Q: What does BEEF-vdW give for LaY2Fe9 (R-3m) (remark: doubtful: the average over energy may be far from the value at the Fermi level itself, and can even change the other way)?
A: The density of states within about 0.4 eV of the Fermi level is 1.071 states/eV per atom.

Q: What does DFT-LDA give for Cr substituting for Mo in MoIr3 (P63/mmc) (1 in 6)?
A: The density of states within about 0.4 eV of the Fermi level is 0.678 states/eV per atom.

Task: estimate the HSE result for Pd-site Sb (Sb_Pd) (10-fold site) in Pd₃S (Cmcm) (8.33% Sb doping).
Answer: density of states within about 0.4 eV of the Fermi level 0.355 states/eV per atom

Task: estimate the GGA-PBEsol result for Mg₃Y₃PdAgAl (P6̄) (remark: doubtful).
Answer: density of states within about 0.4 eV of the Fermi level 0.736 states/eV per atom

Task: estimate the r²SCAN result for Ni-site Pd (Pd_Ni) in infinite-layer LaNiO₂ (1/8 substitution).
Answer: density of states within about 0.4 eV of the Fermi level 0.097 states/eV per atom, spin polarisation near the Fermi level -21.34 %, net spin moment of the cell 0.251 μB and largest spin moment on one atom 0.971 μB

Q: What does mBEEF give for a neutral In vacancy in MgCuIn4 (I4/mcm) (24-atom cell)?
A: The density of states within about 0.4 eV of the Fermi level is 0.355 states/eV per atom.

Q: What does DFT-LDA give for a neutral Au-on-Cu antisite (Au_Cu) in CuAuSn (F4̄3m) (cell size N_atoms = 24)?
A: The density of states within about 0.4 eV of the Fermi level is 0.348 states/eV per atom.

Q: What does GGA-PBEsol give for Ir₃Si (I4/mcm)?
A: The density of states within about 0.4 eV of the Fermi level is 0.583 states/eV per atom.

Task: estimate the HSE result for Pd-site Ag (Ag_Pd) in Y₃Pd₂Al₇ (R3̄m) (1/8 substitution).
Answer: density of states within about 0.4 eV of the Fermi level 0.386 states/eV per atom

Q: What does mBEEF give for TiIrGe (P-6m2)?
A: The density of states within about 0.4 eV of the Fermi level is 0.614 states/eV per atom.

Task: estimate the vdW-DF3-opt1 result for IrRuPt₈Ni₂Si₈ (Pm).
Answer: density of states within about 0.4 eV of the Fermi level 0.417 states/eV per atom

Q: What does N12 give for Ru-site Au (Au_Ru) (site 4 of 4) in TaNbRu₄Rh₂ (Pmm2) (1/16 substitution)?
A: The density of states within about 0.4 eV of the Fermi level is 0.920 states/eV per atom.

Q: What does TASK give for a neutral interstitial O atom (Oᵢ) in Y₂ScAu₂ (P4/mbm) (cell size N_atoms = 30)?
A: The density of states within about 0.4 eV of the Fermi level is 0.916 states/eV per atom.

Q: What does r²SCAN+D3(BJ)-ATM give for Ge-site Bi (Bi_Ge) in Nb₄AlGeC₂ (P6̄m2) (11.1% Bi doping)?
A: The density of states within about 0.4 eV of the Fermi level is 0.399 states/eV per atom.

Task: estimate the GGA-PBEsol result for a neutral Ru vacancy (V_Ru) (site 2 of 2) in NbWRu₂O₈ (Pmmm) (cell size N_atoms = 36).
Answer: density of states within about 0.4 eV of the Fermi level 0.599 states/eV per atom

Q: What does rMS-RPBEl give for Cs2Lu2Bi2S (I4/mmm)?
A: The density of states within about 0.4 eV of the Fermi level is 0.267 states/eV per atom.

Q: What does AM05 give for Pd₂ZrSi₂ (I4/mmm)?
A: The density of states within about 0.4 eV of the Fermi level is 0.512 states/eV per atom.

Task: estimate the GAM result for Ta₃PbS₆ (P6₃/mcm).
Answer: density of states within about 0.4 eV of the Fermi level 0.316 states/eV per atom

Task: estimate the HISS result for Ti-site Hf (Hf_Ti) (5-fold site) in Ti₂Ge (P4/nmm) (1/16 substitution).
Answer: density of states within about 0.4 eV of the Fermi level 0.595 states/eV per atom

Q: What does rSCAN give for TaMn₄Ru (F4̄3m)?
A: The density of states within about 0.4 eV of the Fermi level is 1.151 states/eV per atom.

Q: What does DFT-LDA give for a neutral Ca vacancy (V_Ca) in Ca₂Mg₅Y (I4/mmm) (cell size N_atoms = 32)?
A: The density of states within about 0.4 eV of the Fermi level is 0.706 states/eV per atom.

Q: What does DFT-LDA give for AlB2-type YB2 (P6/mmm)?
A: The density of states within about 0.4 eV of the Fermi level is 0.366 states/eV per atom.

Q: What does r²SCAN give for Ru substituting for Ir in Ba3Ir4Ge4 (I-42m) (1 in 12)?
A: The density of states within about 0.4 eV of the Fermi level is 0.538 states/eV per atom.

Q: What does rVV10 give for Ni-site Pt (Pt_Ni) (site 1 of 2) in Ni₆CuGe (P6̄m2) (1/18 substitution)?
A: The density of states within about 0.4 eV of the Fermi level is 1.210 states/eV per atom, the spin polarisation near the Fermi level is -27.31 %, the net spin moment of the cell is 4.867 μB and the largest spin moment on one atom is 0.357 μB.

Task: estimate the GGA-PBEsol result for W-site Bi (Bi_W) in delta-tungsten mononitride (P6̄m2) (1/18 substitution) (remark: doubtful: the cell isn't fully relaxed).
Answer: density of states within about 0.4 eV of the Fermi level 0.411 states/eV per atom

Q: What does HSE give for a neutral Ta vacancy (V_Ta) in TaCo₂B₄ (Immm) (cell size N_atoms = 35)?
A: The density of states within about 0.4 eV of the Fermi level is 0.207 states/eV per atom.

Task: estimate the r²SCAN+SOC result for Nb substituting for Ta in TaIrCoAl (P4mm) (1 in 8).
Answer: density of states within about 0.4 eV of the Fermi level 0.592 states/eV per atom

Q: What does r²SCAN give for a neutral O vacancy (V_O) (site 3 of 3) in Ba₂LaTi₂O₇ (I4/mmm) (cell size N_atoms = 24)?
A: The density of states within about 0.4 eV of the Fermi level is 0.373 states/eV per atom.

Task: estimate the r²SCAN+SOC result for MgZr₂In (I4/mmm).
Answer: density of states within about 0.4 eV of the Fermi level 0.845 states/eV per atom

Task: estimate the GGA-PBEsol result for C-site Si (Si_C) in Mn₄AlC₂As (P6̄m2) (1/8 substitution).
Answer: density of states within about 0.4 eV of the Fermi level 0.629 states/eV per atom, spin polarisation near the Fermi level -12.44 %, net spin moment of the cell 23.49 μB and largest spin moment on one atom 1.804 μB

Task: estimate the r²SCAN-L result for NiAs-type AlP (P63/mmc).
Answer: density of states within about 0.4 eV of the Fermi level 0.173 states/eV per atom

Q: What does HSE give for a neutral Pt vacancy (9-fold site) in YPt3P (Pm) (30-atom cell)?
A: The density of states within about 0.4 eV of the Fermi level is 0.392 states/eV per atom.